* HfV8MoW2 in #156: PET-OMat-S (machine-learned potential) C44 60.62 GPa, maximum phonon frequency at Γ (simulation cell) 390.9 cm^-1, mixing energy relative to HfV8W3 and HfV8Mo3 in the P3m1 structure 0.701 meV/atom, Poisson's ratio (Voigt–Reuss–Hill average) 0.348, longitudinal wave velocity of the polycrystalline aggregate 5.346 km/s, aggregate shear-wave velocity VS 2.578 km/s
* Cr2Si2O7 in #12: r2SCAN (remark: not the ground state) highest spin magnetic moment among all atomic sites 2.598 Bohr magnetons
* NiSnSb in #31, (010) surface, 10.9 Å thick film: PBEsol (remark: doubtful) density of states N(E) averaged over approximately EF ± 0.2 eV 0.556 states/eV per atom
* ScCu4P2 in P42/mnm, neutral P-on-Cu antisite, 28-atom cell: optPBE-vdW density of states N(E) averaged over approximately EF ± 0.4 eV 0.260 states/eV per atom
* Ba2Sr2SnS5 in #8: PBEsol (remark: doubtful: the cell and its end members may not have kept one structure) mixing energy relative to Sr4SnS5 and Ba4SnS5 in the I4/m structure 11.09 meV/atom
* Cu2InGaO4 in P-3m1, neutral Cu interstitial, 32-atom cell: r2SCAN largest atomic shift in the host crystal 0.354 angstrom
* CsAlTe2 in #15, (100) surface, 11.1 Å thick film: PET-MAD-S 1.6 (machine-learned potential) γ_surf 0.20 J/m^2
* ZrAuGe2 in #12, substitutional Hg on the Au site (HgAu), substitution level 1/8: r2SCAN substitution energy 0.57 eV
* Pd8GaTe2 in #2, substitutional In on the Pd site (InPd) (next to 8 Pd and 3 Te), substitution level 1/24: r2SCAN substitution energy -0.11 eV
* TaNb3C2 in Pmn21, (100) surface, 6.1 Å film: r2SCAN+rVV10 γ_surf 3.66 J/m^2
* RuRh3 in #139: r2SCAN a 3.790 angstrom, lattice parameter c 15.22 angstrom, calculated density 12.46 g/cm3, average nearest-neighbor distance 2.661 angstrom, separation of the closest pair of atoms 2.660 angstrom
* Y4Hf2ZrO12 in #1: r2SCAN+rVV10 (remark: doubtful) electron effective mass 1.90 mₑ
* Sn4Sb3Te in #65, substitutional Se on the Te site (SeTe), substitution level 1/4: HSE06 density of states N(E) averaged over approximately EF ± 0.4 eV 0.406 states/eV per atom
* Sc3Pt2Sn3 in #189, (10-10) surface, 12.8 Å thick film: HSE06 density of states N(E) averaged over approximately EF ± 0.2 eV 0.403 states/eV per atom
* MgPSe3, sheet: SCAN+rVV10 heat of formation -0.66 eV atom⁻¹
* BaCaGeS4 in P21/m, N substituting for S (site 1 of 3), 1 in 16: PBEsol total magnetic moment per cell 1 Bohr magnetons, highest spin magnetic moment among all atomic sites 0.465 Bohr magnetons
* Na6CoSe4 in #186, neutral missing Se atom (VSe) (7-fold site), 44-site supercell: r2SCAN (remark: doubtful: the moment doesn't fit the electron count, so bands are partly filled on this k-mesh) total magnetic moment per cell 11.56 Bohr magnetons, highest spin magnetic moment among all atomic sites 2.407 Bohr magnetons
* RuInO4, (001) film, about 8 Å thick (on the ordered crystal's own axes), with Se for the outermost O: PBEsol+DMFT theoretical band-gap energy 0.00 eV
* V2Fe in #164, (11-20) surface, 8.1 Å thick film: PBEsol density of states N(E) averaged over approximately EF ± 0.2 eV 1.103 states/eV per atom
* RhCo in #141, (100) surface, 3.6 Å thick film: PBEsol γ_surf 2.68 J/m^2
* Mo7Ag in P4/mmm, neutral Mo vacancy (site 2 of 3), 32-atom cell, Mo-rich: PBEsol formation enthalpy 3.07 eV
* PtIn5 in I4/mcm, neutral Pt vacancy, 24-atom cell: PBEsol density of states N(E) averaged over approximately EF ± 0.4 eV 0.349 states/eV per atom
* Cs2Rh2NiS4, (110) slab, with a thickness of about 8 Å, orientation given in the ordered crystal's own axes: PBEsol WF 3.77 eV
* Bi3SbS6 in #36, (100) surface, 10.9 Å thick film: r2SCAN (remark: doubtful: the cells may differ in a second way, such as a distortion that only some of them made, so their differences needn't come from the stated change) γ_surf 0.05 J/m^2
* W2GeSi3 in P21/m, (010) surface, 9.1 Å film: PBEsol WF 4.47 eV
* Sr2Mg2GaSn in #26: LAK (remark: doubtful: it includes the strain energy of another functional's geometry) heat of formation -0.41 eV atom⁻¹
* 2H-CuAlO2 in P63/mmc, (10-10) surface, 12.3 Å film: HSE06 VBM depth below vacuum 5.49 eV
* TiPd7 in #225, neutral Ti-on-Pd antisite defect (TiPd) (next to 10 Pd and 2 Ti), in the titanium-rich limit, using a cell of 32 atoms: TM (remark: doubtful: it includes the strain energy of another functional's geometry) formation enthalpy -1.91 eV
* Cs3Li3Fe3AsS5 in P1, middle pair: HSE06 (remark: doubtful) theoretical maximum gap around the Fermi energy 0.990 eV
* BeAg2I4 in I-42m, (101) surface, 11.2 Å film: HISS theoretical band-gap energy 4.31 eV
* CuAgSiSSe2 in #4: PBEsol heat of formation -0.30 eV atom⁻¹
* TiCoGe in Pnma: MS0 density of states N(E) averaged over approximately EF ± 0.4 eV 0.663 states/eV per atom